Calculated properties

[transition-state theory on r²SCAN+rVV10] amorphous Si4O5N2, reaction Si-O + HBr → Si-Br + H-O of one molecule with one Si-O bond, at one 1.62 Å bond picked for a low transition state, with the attacked Si bonded to 2 O and 2 N, and the leaving O to 2 Si at an angle of 132° to the bond (remark: not checked against measurements; a learned potential made the glass; the attacked bond doesn't fully break; no tunnelling or back reaction): log10 of the attempt frequency in s⁻¹ at 900 °C, including the zero-point energy factor = 11.7
[transition-state theory on r²SCAN+rVV10] amorphous SiOCN with 11 at.% H (Si40O40N18C10H14 model), reaction Si-C + CH3OH → Si-OCH3 + H-C of one molecule with one Si-C bond, one 1.98 Å Si–C bond selected for low transition-state and low product energies, attacked Si with 2 O, 1 N and 1 C neighbours, leaving C with 2 H and 2 Si neighbours at 97°, 109° and 140° to the bond (remark: not checked against measurements; the glass is a bond-switching model; no tunnelling or back reaction): log10 of the attempt frequency in s⁻¹ at 25 °C, including the zero-point energy factor = 14.6, common logarithm of the rate constant in s⁻¹ at T = 400 °C, given a molecule neighboring the bond = 13.3, lg r at 400 °C (reaction frequency r per bond in s⁻¹, gas uptake equilibrated at 1 bar) = 0.6, log10 of the attempt frequency in s⁻¹ at 400 °C, including the zero-point energy factor = 14.1, common logarithm of the rate constant in s⁻¹ at T = 900 °C, given a molecule neighboring the bond = 13.6, lg r at 900 °C (reaction frequency r per bond in s⁻¹, gas uptake equilibrated at 1 bar) = 2.2